| formula | symmetry | system | observed | theory | result |
|---|---|---|---|---|---|
| Bi3LaCa3 | R3c | temperature: 300 | - | Boltzmann equation in PET-MAD, on a structure that the potential relaxed and DFT didn't | mean lattice thermal conductivity at 300 K by the Boltzmann equation in a learned potential 1.26 W/(m K); lattice thermal conductivity in its best direction at 300 K by the Boltzmann equation in a learned potential 1.53 W/(m K); lattice thermal conductivity in its worst direction at 300 K by the Boltzmann equation in a learned potential 1.13 W/(m K); ratio of the best direction's lattice thermal conductivity to the worst's at 300 K by the Boltzmann equation in a learned potential 1.36; mean lattice thermal conductivity with one isotope of each element at 300 K by the Boltzmann equation in a learned potential 1.26 W/(m K); mean width of the phonons, as a share of their frequency, at 300 K by the Boltzmann equation in a learned potential 2.3 % |
| ZnCaK4O4 | I222 | temperature: 300 | - | Boltzmann equation in PET-MAD (on a structure that the potential relaxed and DFT didn't) | mean lattice thermal conductivity at 300 K by the Boltzmann equation in a learned potential 1.40 W/(m K); lattice thermal conductivity in its best direction at 300 K by the Boltzmann equation in a learned potential 1.70 W/(m K); lattice thermal conductivity in its worst direction at 300 K by the Boltzmann equation in a learned potential 1.10 W/(m K); ratio of the best direction's lattice thermal conductivity to the worst's at 300 K by the Boltzmann equation in a learned potential 1.64; mean lattice thermal conductivity with one isotope of each element at 300 K by the Boltzmann equation in a learned potential 1.40 W/(m K); mean width of the phonons, as a share of their frequency, at 300 K by the Boltzmann equation in a learned potential 7.8 % |
| NaScSn | F-43m | temperature: 300, grain: 50 | - | Boltzmann equation in PET-MAD, on a structure that the potential relaxed and DFT didn't | mean lattice thermal conductivity at 300 K by the Boltzmann equation in a learned potential 6.93 W/(m K); lattice thermal conductivity in its best direction at 300 K by the Boltzmann equation in a learned potential 6.93 W/(m K); lattice thermal conductivity in its worst direction at 300 K by the Boltzmann equation in a learned potential 6.93 W/(m K); ratio of the best direction's lattice thermal conductivity to the worst's at 300 K by the Boltzmann equation in a learned potential 1.00; mean lattice thermal conductivity with one isotope of each element at 300 K by the Boltzmann equation in a learned potential 7.02 W/(m K); mean width of the phonons, as a share of their frequency, at 300 K by the Boltzmann equation in a learned potential 1.2 % |
| rubidium metatitanate (Rb2TiO3) | Cmcm | temperature: 300 | - | Boltzmann equation in PET-MAD (on a structure that the potential relaxed and DFT didn't) | mean lattice thermal conductivity at 300 K by the Boltzmann equation in a learned potential 2.70 W/(m K); lattice thermal conductivity in its best direction at 300 K by the Boltzmann equation in a learned potential 5.40 W/(m K); lattice thermal conductivity in its worst direction at 300 K by the Boltzmann equation in a learned potential 1.30 W/(m K); ratio of the best direction's lattice thermal conductivity to the worst's at 300 K by the Boltzmann equation in a learned potential 4.25; mean lattice thermal conductivity with one isotope of each element at 300 K by the Boltzmann equation in a learned potential 2.70 W/(m K); mean width of the phonons, as a share of their frequency, at 300 K by the Boltzmann equation in a learned potential 3.8 % |
| SnSr3SiSe7 | P6_3 | temperature: 300 | - | Boltzmann equation in PET-MAD, on a structure that the potential relaxed and DFT didn't | mean lattice thermal conductivity at 300 K by the Boltzmann equation in a learned potential 0.95 W/(m K); lattice thermal conductivity in its best direction at 300 K by the Boltzmann equation in a learned potential 1.61 W/(m K); lattice thermal conductivity in its worst direction at 300 K by the Boltzmann equation in a learned potential 0.63 W/(m K); ratio of the best direction's lattice thermal conductivity to the worst's at 300 K by the Boltzmann equation in a learned potential 2.57; mean lattice thermal conductivity with one isotope of each element at 300 K by the Boltzmann equation in a learned potential 1.05 W/(m K); mean width of the phonons, as a share of their frequency, at 300 K by the Boltzmann equation in a learned potential 3.0 % |
| BaGa2Se2S2 | Cccm | temperature: 300 | - | Boltzmann equation in PET-MAD, on a structure that the potential relaxed and DFT didn't | mean lattice thermal conductivity at 300 K by the Boltzmann equation in a learned potential 2.43 W/(m K); lattice thermal conductivity in its best direction at 300 K by the Boltzmann equation in a learned potential 3.70 W/(m K); lattice thermal conductivity in its worst direction at 300 K by the Boltzmann equation in a learned potential 1.65 W/(m K); ratio of the best direction's lattice thermal conductivity to the worst's at 300 K by the Boltzmann equation in a learned potential 2.25; mean lattice thermal conductivity with one isotope of each element at 300 K by the Boltzmann equation in a learned potential 2.47 W/(m K); mean width of the phonons, as a share of their frequency, at 300 K by the Boltzmann equation in a learned potential 2.2 % |
| Bi2LaO4I | P4/mmm | temperature: 300 | - | Boltzmann equation in PET-MAD, on a structure that the potential relaxed and DFT didn't | mean lattice thermal conductivity at 300 K by the Boltzmann equation in a learned potential 5.59 W/(m K); lattice thermal conductivity in its best direction at 300 K by the Boltzmann equation in a learned potential 8.08 W/(m K); lattice thermal conductivity in its worst direction at 300 K by the Boltzmann equation in a learned potential 0.59 W/(m K); ratio of the best direction's lattice thermal conductivity to the worst's at 300 K by the Boltzmann equation in a learned potential 13.72; mean lattice thermal conductivity with one isotope of each element at 300 K by the Boltzmann equation in a learned potential 5.59 W/(m K); mean width of the phonons, as a share of their frequency, at 300 K by the Boltzmann equation in a learned potential 3.4 % |
| Zn2CaBaSb2 | P6_3/mmc | temperature: 300 | - | Boltzmann equation in PET-MAD, on a structure that the potential relaxed and DFT didn't | mean lattice thermal conductivity at 300 K by the Boltzmann equation in a learned potential 2.45 W/(m K); lattice thermal conductivity in its best direction at 300 K by the Boltzmann equation in a learned potential 2.54 W/(m K); lattice thermal conductivity in its worst direction at 300 K by the Boltzmann equation in a learned potential 2.28 W/(m K); ratio of the best direction's lattice thermal conductivity to the worst's at 300 K by the Boltzmann equation in a learned potential 1.11; mean lattice thermal conductivity with one isotope of each element at 300 K by the Boltzmann equation in a learned potential 2.48 W/(m K); mean width of the phonons, as a share of their frequency, at 300 K by the Boltzmann equation in a learned potential 1.5 % |
| Au2CdO4 | I4_1/a | temperature: 300 | - | Boltzmann equation in PET-MAD, on a structure that the potential relaxed and DFT didn't | mean lattice thermal conductivity at 300 K by the Boltzmann equation in a learned potential 6.41 W/(m K); lattice thermal conductivity in its best direction at 300 K by the Boltzmann equation in a learned potential 6.76 W/(m K); lattice thermal conductivity in its worst direction at 300 K by the Boltzmann equation in a learned potential 5.72 W/(m K); ratio of the best direction's lattice thermal conductivity to the worst's at 300 K by the Boltzmann equation in a learned potential 1.18; mean lattice thermal conductivity with one isotope of each element at 300 K by the Boltzmann equation in a learned potential 6.46 W/(m K); mean width of the phonons, as a share of their frequency, at 300 K by the Boltzmann equation in a learned potential 1.4 % |
| cadmium zirconate (CdZrO3) | R3c | temperature: 300 | - | Boltzmann equation in PET-MAD, on a structure that the potential relaxed and DFT didn't | mean lattice thermal conductivity at 300 K by the Boltzmann equation in a learned potential 5.29 W/(m K); lattice thermal conductivity in its best direction at 300 K by the Boltzmann equation in a learned potential 5.49 W/(m K); lattice thermal conductivity in its worst direction at 300 K by the Boltzmann equation in a learned potential 4.90 W/(m K); ratio of the best direction's lattice thermal conductivity to the worst's at 300 K by the Boltzmann equation in a learned potential 1.12; mean lattice thermal conductivity with one isotope of each element at 300 K by the Boltzmann equation in a learned potential 5.34 W/(m K); mean width of the phonons, as a share of their frequency, at 300 K by the Boltzmann equation in a learned potential 3.1 % |
| zircon-type tantalum orthoborate | - | temperature: 300 | - | Boltzmann equation in PET-MAD, on a structure that the potential relaxed and DFT didn't | mean lattice thermal conductivity at 300 K by the Boltzmann equation in a learned potential 40.36 W/(m K); lattice thermal conductivity in its best direction at 300 K by the Boltzmann equation in a learned potential 46.06 W/(m K); lattice thermal conductivity in its worst direction at 300 K by the Boltzmann equation in a learned potential 37.5 W/(m K); ratio of the best direction's lattice thermal conductivity to the worst's at 300 K by the Boltzmann equation in a learned potential 1.23; mean lattice thermal conductivity with one isotope of each element at 300 K by the Boltzmann equation in a learned potential 40.51 W/(m K); mean width of the phonons, as a share of their frequency, at 300 K by the Boltzmann equation in a learned potential 0.7 % |
| Li2Th3Sb2O4 | I4/mmm | temperature: 300 | - | Boltzmann equation in PET-MAD, on a structure that the potential relaxed and DFT didn't | mean lattice thermal conductivity at 300 K by the Boltzmann equation in a learned potential 6.72 W/(m K); lattice thermal conductivity in its best direction at 300 K by the Boltzmann equation in a learned potential 8.26 W/(m K); lattice thermal conductivity in its worst direction at 300 K by the Boltzmann equation in a learned potential 3.64 W/(m K); ratio of the best direction's lattice thermal conductivity to the worst's at 300 K by the Boltzmann equation in a learned potential 2.27; mean lattice thermal conductivity with one isotope of each element at 300 K by the Boltzmann equation in a learned potential 6.90 W/(m K); mean width of the phonons, as a share of their frequency, at 300 K by the Boltzmann equation in a learned potential 1.6 % |
| WSc2N4 | Fd-3m | temperature: 300, grain: 50 | - | Boltzmann equation in PET-MAD, on a structure that the potential relaxed and DFT didn't | mean lattice thermal conductivity at 300 K by the Boltzmann equation in a learned potential 25.67 W/(m K); lattice thermal conductivity in its best direction at 300 K by the Boltzmann equation in a learned potential 25.67 W/(m K); lattice thermal conductivity in its worst direction at 300 K by the Boltzmann equation in a learned potential 25.67 W/(m K); ratio of the best direction's lattice thermal conductivity to the worst's at 300 K by the Boltzmann equation in a learned potential 1.00; mean lattice thermal conductivity with one isotope of each element at 300 K by the Boltzmann equation in a learned potential 25.88 W/(m K); mean width of the phonons, as a share of their frequency, at 300 K by the Boltzmann equation in a learned potential 1.3 % |
| In4Bi5Na3O18 | P3 | temperature: 300 | - | Boltzmann equation in PET-MAD, on a structure that the potential relaxed and DFT didn't | mean lattice thermal conductivity at 300 K by the Boltzmann equation in a learned potential 3.03 W/(m K); mean lattice thermal conductivity with one isotope of each element at 300 K by the Boltzmann equation in a learned potential 3.03 W/(m K); mean width of the phonons, as a share of their frequency, at 300 K by the Boltzmann equation in a learned potential 2.9 %; share of the heat-carrying phonons' scattering that is by four-phonon collisions at 300 K by the Boltzmann equation in a learned potential 5 %; free path beyond which half of the heat is carried at 300 K by the Boltzmann equation in a learned potential 47.2 nm |
| PbHgAs6P8 | Pnma | temperature: 300 | - | Boltzmann equation in PET-MAD, on a structure that the potential relaxed and DFT didn't | mean lattice thermal conductivity at 300 K by the Boltzmann equation in a learned potential 0.90 W/(m K); lattice thermal conductivity in its best direction at 300 K by the Boltzmann equation in a learned potential 1.98 W/(m K); lattice thermal conductivity in its worst direction at 300 K by the Boltzmann equation in a learned potential 0.33 W/(m K); ratio of the best direction's lattice thermal conductivity to the worst's at 300 K by the Boltzmann equation in a learned potential 6.00; mean lattice thermal conductivity with one isotope of each element at 300 K by the Boltzmann equation in a learned potential 0.90 W/(m K); mean width of the phonons, as a share of their frequency, at 300 K by the Boltzmann equation in a learned potential 1.9 % |
| PbGa2S4 | Cccm | temperature: 300 | - | Boltzmann equation in PET-MAD, on a structure that the potential relaxed and DFT didn't | mean lattice thermal conductivity at 300 K by the Boltzmann equation in a learned potential 0.95 W/(m K); lattice thermal conductivity in its best direction at 300 K by the Boltzmann equation in a learned potential 1.86 W/(m K); lattice thermal conductivity in its worst direction at 300 K by the Boltzmann equation in a learned potential 0.44 W/(m K); ratio of the best direction's lattice thermal conductivity to the worst's at 300 K by the Boltzmann equation in a learned potential 4.26; mean lattice thermal conductivity with one isotope of each element at 300 K by the Boltzmann equation in a learned potential 0.96 W/(m K); mean width of the phonons, as a share of their frequency, at 300 K by the Boltzmann equation in a learned potential 5.7 % |
| LiTm2PS2 | P63mc | temperature: 300 | - | Boltzmann equation in PET-OMat, on a structure that the potential relaxed and DFT didn't | mean lattice thermal conductivity at 300 K by the Boltzmann equation in a learned potential 5.90 W/(m K); lattice thermal conductivity in its best direction at 300 K by the Boltzmann equation in a learned potential 7.71 W/(m K); lattice thermal conductivity in its worst direction at 300 K by the Boltzmann equation in a learned potential 2.28 W/(m K); ratio of the best direction's lattice thermal conductivity to the worst's at 300 K by the Boltzmann equation in a learned potential 3.38; mean lattice thermal conductivity with one isotope of each element at 300 K by the Boltzmann equation in a learned potential 5.93 W/(m K); mean width of the phonons, as a share of their frequency, at 300 K by the Boltzmann equation in a learned potential 2.2 % |
| ZnB8O6 | C2/m | temperature: 300 | - | Boltzmann equation in PET-MAD, on a structure that the potential relaxed and DFT didn't | mean lattice thermal conductivity at 300 K by the Boltzmann equation in a learned potential 8.00 W/(m K); mean lattice thermal conductivity with one isotope of each element at 300 K by the Boltzmann equation in a learned potential 8.58 W/(m K); mean width of the phonons, as a share of their frequency, at 300 K by the Boltzmann equation in a learned potential 1.4 %; share of the lattice thermal conductivity that is tunnelling between modes at 300 K by the Boltzmann equation in a learned potential 5 %; share of the heat-carrying phonons' scattering that is by four-phonon collisions at 300 K by the Boltzmann equation in a learned potential 7 %; free path beyond which half of the heat is carried at 300 K by the Boltzmann equation in a learned potential 12.6 nm |
| Be2SrP2 | I4/mmm | temperature: 300 | - | Boltzmann equation in PET-OMAD (on a structure that the potential relaxed and DFT didn't) | mean lattice thermal conductivity at 300 K by the Boltzmann equation in a learned potential 4.60 W/(m K); lattice thermal conductivity in its best direction at 300 K by the Boltzmann equation in a learned potential 5.60 W/(m K); lattice thermal conductivity in its worst direction at 300 K by the Boltzmann equation in a learned potential 2.80 W/(m K); ratio of the best direction's lattice thermal conductivity to the worst's at 300 K by the Boltzmann equation in a learned potential 2.01; mean lattice thermal conductivity with one isotope of each element at 300 K by the Boltzmann equation in a learned potential 4.70 W/(m K); mean width of the phonons, as a share of their frequency, at 300 K by the Boltzmann equation in a learned potential 3.3 % |
| La2GeI2 | R-3m | temperature: 300 | - | Boltzmann equation in PET-MAD, on a structure that the potential relaxed and DFT didn't | mean lattice thermal conductivity at 300 K by the Boltzmann equation in a learned potential 3.10 W/(m K); lattice thermal conductivity in its best direction at 300 K by the Boltzmann equation in a learned potential 4.50 W/(m K); lattice thermal conductivity in its worst direction at 300 K by the Boltzmann equation in a learned potential 0.30 W/(m K); ratio of the best direction's lattice thermal conductivity to the worst's at 300 K by the Boltzmann equation in a learned potential 14.88; mean lattice thermal conductivity with one isotope of each element at 300 K by the Boltzmann equation in a learned potential 3.11 W/(m K); mean width of the phonons, as a share of their frequency, at 300 K by the Boltzmann equation in a learned potential 1.3 % |
| YbNaSb | F-43m | temperature: 300 | - | Boltzmann equation in PET-OMat, on a structure that the potential relaxed and DFT didn't | mean lattice thermal conductivity at 300 K by the Boltzmann equation in a learned potential 3.14 W/(m K); lattice thermal conductivity in its best direction at 300 K by the Boltzmann equation in a learned potential 3.14 W/(m K); lattice thermal conductivity in its worst direction at 300 K by the Boltzmann equation in a learned potential 3.14 W/(m K); ratio of the best direction's lattice thermal conductivity to the worst's at 300 K by the Boltzmann equation in a learned potential 1.00; mean lattice thermal conductivity with one isotope of each element at 300 K by the Boltzmann equation in a learned potential 3.15 W/(m K); mean width of the phonons, as a share of their frequency, at 300 K by the Boltzmann equation in a learned potential 2.6 % |
| In2Se3 | C2/m | temperature: 300 | In2Se3 (α1, hexagonal): thermal conductivity = 1.05 W/(m K) (300 K, lattice part) | Boltzmann equation in PET-MAD, on a structure that the potential relaxed and DFT didn't | mean lattice thermal conductivity at 300 K by the Boltzmann equation in a learned potential 1.07 W/(m K); lattice thermal conductivity in its best direction at 300 K by the Boltzmann equation in a learned potential 1.20 W/(m K); lattice thermal conductivity in its worst direction at 300 K by the Boltzmann equation in a learned potential 0.95 W/(m K); ratio of the best direction's lattice thermal conductivity to the worst's at 300 K by the Boltzmann equation in a learned potential 1.27; mean lattice thermal conductivity with one isotope of each element at 300 K by the Boltzmann equation in a learned potential 1.07 W/(m K); mean width of the phonons, as a share of their frequency, at 300 K by the Boltzmann equation in a learned potential 4.6 % |
| SrGeS2 | P2_1/m | temperature: 300 | - | Boltzmann equation in PET-OMAD (on a structure that the potential relaxed and DFT didn't) | mean lattice thermal conductivity at 300 K by the Boltzmann equation in a learned potential 3.80 W/(m K); lattice thermal conductivity in its best direction at 300 K by the Boltzmann equation in a learned potential 5.20 W/(m K); lattice thermal conductivity in its worst direction at 300 K by the Boltzmann equation in a learned potential 1.90 W/(m K); ratio of the best direction's lattice thermal conductivity to the worst's at 300 K by the Boltzmann equation in a learned potential 2.77; mean lattice thermal conductivity with one isotope of each element at 300 K by the Boltzmann equation in a learned potential 3.80 W/(m K); mean width of the phonons, as a share of their frequency, at 300 K by the Boltzmann equation in a learned potential 2.4 % |
| Pt2PdS6 | P-3m1 | temperature: 300 | - | Boltzmann equation in PET-MAD, on a structure that the potential relaxed and DFT didn't | mean lattice thermal conductivity at 300 K by the Boltzmann equation in a learned potential 94.30 W/(m K); lattice thermal conductivity in its best direction at 300 K by the Boltzmann equation in a learned potential 140.75 W/(m K); lattice thermal conductivity in its worst direction at 300 K by the Boltzmann equation in a learned potential 1.39 W/(m K); ratio of the best direction's lattice thermal conductivity to the worst's at 300 K by the Boltzmann equation in a learned potential 100.95; mean lattice thermal conductivity with one isotope of each element at 300 K by the Boltzmann equation in a learned potential 102.87 W/(m K); mean width of the phonons, as a share of their frequency, at 300 K by the Boltzmann equation in a learned potential 0.3 % |
| LuRbO2 | P6_3/mmc | temperature: 300 | - | Boltzmann equation in PET-MAD (on a structure that the potential relaxed and DFT didn't) | mean lattice thermal conductivity at 300 K by the Boltzmann equation in a learned potential 9.70 W/(m K); lattice thermal conductivity in its best direction at 300 K by the Boltzmann equation in a learned potential 12.10 W/(m K); lattice thermal conductivity in its worst direction at 300 K by the Boltzmann equation in a learned potential 4.90 W/(m K); ratio of the best direction's lattice thermal conductivity to the worst's at 300 K by the Boltzmann equation in a learned potential 2.48; mean lattice thermal conductivity with one isotope of each element at 300 K by the Boltzmann equation in a learned potential 9.80 W/(m K); mean width of the phonons, as a share of their frequency, at 300 K by the Boltzmann equation in a learned potential 1.9 % |
| uranyl selenite (UO2(SeO3)) | P2_1/m | temperature: 300 | - | Boltzmann equation in PET-OMat, on a structure that the potential relaxed and DFT didn't | mean lattice thermal conductivity at 300 K by the Boltzmann equation in a learned potential 1.52 W/(m K); lattice thermal conductivity in its best direction at 300 K by the Boltzmann equation in a learned potential 2.67 W/(m K); mean lattice thermal conductivity with one isotope of each element at 300 K by the Boltzmann equation in a learned potential 1.53 W/(m K); mean width of the phonons, as a share of their frequency, at 300 K by the Boltzmann equation in a learned potential 6.1 %; share of the lattice thermal conductivity that is tunnelling between modes at 300 K by the Boltzmann equation in a learned potential 16 %; share of the heat-carrying phonons' scattering that is by four-phonon collisions at 300 K by the Boltzmann equation in a learned potential 20 % |
| BaNiO2 | Cmcm | temperature: 300 | - | Boltzmann equation in PET-MAD, on a structure that the potential relaxed and DFT didn't | mean lattice thermal conductivity at 300 K by the Boltzmann equation in a learned potential 5.56 W/(m K); lattice thermal conductivity in its best direction at 300 K by the Boltzmann equation in a learned potential 11.51 W/(m K); lattice thermal conductivity in its worst direction at 300 K by the Boltzmann equation in a learned potential 2.50 W/(m K); ratio of the best direction's lattice thermal conductivity to the worst's at 300 K by the Boltzmann equation in a learned potential 4.61; mean lattice thermal conductivity with one isotope of each element at 300 K by the Boltzmann equation in a learned potential 5.75 W/(m K); mean width of the phonons, as a share of their frequency, at 300 K by the Boltzmann equation in a learned potential 2.2 % |
| gallium orthotantalate (GaTaO4) | P2/c | temperature: 300 | - | Boltzmann equation in PET-MAD, on a structure that the potential relaxed and DFT didn't | mean lattice thermal conductivity at 300 K by the Boltzmann equation in a learned potential 9.71 W/(m K); lattice thermal conductivity in its best direction at 300 K by the Boltzmann equation in a learned potential 12.36 W/(m K); lattice thermal conductivity in its worst direction at 300 K by the Boltzmann equation in a learned potential 7.22 W/(m K); ratio of the best direction's lattice thermal conductivity to the worst's at 300 K by the Boltzmann equation in a learned potential 1.71; mean lattice thermal conductivity with one isotope of each element at 300 K by the Boltzmann equation in a learned potential 9.74 W/(m K); mean width of the phonons, as a share of their frequency, at 300 K by the Boltzmann equation in a learned potential 1.8 % |
| caesium diuranate (Cs2U2O7) | C2/m | temperature: 300 | - | Boltzmann equation in PET-OMat, on a structure that the potential relaxed and DFT didn't | mean lattice thermal conductivity at 300 K by the Boltzmann equation in a learned potential 1.31 W/(m K); lattice thermal conductivity in its best direction at 300 K by the Boltzmann equation in a learned potential 1.85 W/(m K); lattice thermal conductivity in its worst direction at 300 K by the Boltzmann equation in a learned potential 0.67 W/(m K); ratio of the best direction's lattice thermal conductivity to the worst's at 300 K by the Boltzmann equation in a learned potential 2.76; mean lattice thermal conductivity with one isotope of each element at 300 K by the Boltzmann equation in a learned potential 1.31 W/(m K); mean width of the phonons, as a share of their frequency, at 300 K by the Boltzmann equation in a learned potential 4.2 % |
| Na2InO2F | P63/mmc | temperature: 300 | - | Boltzmann equation in PET-MAD (on a structure that the potential relaxed and DFT didn't) | mean lattice thermal conductivity at 300 K by the Boltzmann equation in a learned potential 6.60 W/(m K); lattice thermal conductivity in its best direction at 300 K by the Boltzmann equation in a learned potential 8.60 W/(m K); lattice thermal conductivity in its worst direction at 300 K by the Boltzmann equation in a learned potential 2.80 W/(m K); ratio of the best direction's lattice thermal conductivity to the worst's at 300 K by the Boltzmann equation in a learned potential 3.07; mean lattice thermal conductivity with one isotope of each element at 300 K by the Boltzmann equation in a learned potential 6.70 W/(m K); mean width of the phonons, as a share of their frequency, at 300 K by the Boltzmann equation in a learned potential 2.9 % |
| HgAs2O6 | P-31m | temperature: 300 | - | Boltzmann equation in PET-MAD, on a structure that the potential relaxed and DFT didn't | mean lattice thermal conductivity at 300 K by the Boltzmann equation in a learned potential 8.03 W/(m K); lattice thermal conductivity in its best direction at 300 K by the Boltzmann equation in a learned potential 10.30 W/(m K); lattice thermal conductivity in its worst direction at 300 K by the Boltzmann equation in a learned potential 3.48 W/(m K); ratio of the best direction's lattice thermal conductivity to the worst's at 300 K by the Boltzmann equation in a learned potential 2.96; mean lattice thermal conductivity with one isotope of each element at 300 K by the Boltzmann equation in a learned potential 8.06 W/(m K); mean width of the phonons, as a share of their frequency, at 300 K by the Boltzmann equation in a learned potential 1.1 % |
| ZnBa2O2Te | Cmcm | temperature: 300 | - | Boltzmann equation in PET-MAD, on a structure that the potential relaxed and DFT didn't | mean lattice thermal conductivity at 300 K by the Boltzmann equation in a learned potential 1.59 W/(m K); lattice thermal conductivity in its best direction at 300 K by the Boltzmann equation in a learned potential 1.88 W/(m K); lattice thermal conductivity in its worst direction at 300 K by the Boltzmann equation in a learned potential 1.30 W/(m K); ratio of the best direction's lattice thermal conductivity to the worst's at 300 K by the Boltzmann equation in a learned potential 1.44; mean lattice thermal conductivity with one isotope of each element at 300 K by the Boltzmann equation in a learned potential 1.60 W/(m K); mean width of the phonons, as a share of their frequency, at 300 K by the Boltzmann equation in a learned potential 4.8 % |